Simulation summary

With CCSD(T) with measured sublimation enthalpies, we obtain for the reaction Ru(tmm)(CO)3(g) + 11 H2O(g) → Ru(s) + 7 CO2(g) + 14 H2(g) (tmm: trimethylenemethane) an enthalpy change of the reaction at 298 K of 3.52 eV.
With ωB97M(2) with measured sublimation enthalpies, we obtain for MoF6(g) + 3 CH3CH(CH3)OH(g) → Mo(s) + 3 CH3C(CH3)O(g) + 6 HF(g) (remark: the same calculation in ωB97M-V missed its lab check) an enthalpy change of the reaction at 298 K of 1.61 eV.